Simulation summary

Formula	Symmetry	System	Theory	Remark	Result
hydroxylated m-HfO2(-111) with terminal and bridging OH coverages of 2.3 and 2.3 nm⁻²	-	Cl atom (bonded to In) of intact adsorbed InCl3, adsorption density 0.76 nm⁻²	r2SCAN on r2SCAN+rVV10 geometries	-	ground-state partial charge on Cl from Bader analysis -0.60 e; Bader charge on Cl in the core-hole state, including the charge of the hole 0.11 e; adsorbate's uptake of Bader electrons in response to core ionisation (overstates the charge transfer) 0.19
(2×1)-reconstructed Si(100) surface with each dimer atom capped by one Cl	-	surface Cl atom (bonded to Zn of the adsorbate; 2.7 Å above the adsorbate-free surface's top heavy atom) beside reacted ZnMe2 (split into CH3ClZn (with Cl from the slab, with no bond to the surface) and CH3 (on Si)), adsorption density 0.85 nm⁻²	r2SCAN on r2SCAN+rVV10 geometries	other products may be lower	ground-state partial charge on Cl from Bader analysis -0.59 e; Bader charge on Cl in the core-hole state, including the charge of the hole 0.12 e
bare β-Si3N4(10-10)	-	Cl atom (bonded to Si of the surface; one of 2 alike) of reacted SiCl4 (split into Cl2Si (on N) and 2 × Cl (on Si)), coverage 0.76 per nm²	r2SCAN on r2SCAN+rVV10 geometries	other products may be lower	ground-state partial charge on Cl from Bader analysis -0.76 e; Bader charge on Cl in the core-hole state, including the charge of the hole 0.03 e; adsorbate's uptake of Bader electrons in response to core ionisation (overstates the charge transfer) 0.20; difference between the highest and lowest initial-state Cl 2p3/2 shifts of like atoms 0.16 eV
β-Ga2O3	C2/m	Cl substituting for O neighboring Li substituting for Ga, charge -1, on the Ga site with 4 O at 1.84 to 1.87 Å and the O site with 3 Ga at 1.84 to 1.94 Å, atom: Cl with 1 Li at 2.28 Å, 2 Ga at 2.32 Å and 5 O at 2.90 to 2.95 Å, part of the defect	DFT-r2SCAN	-	ground-state q_Bader(Cl) -0.64 e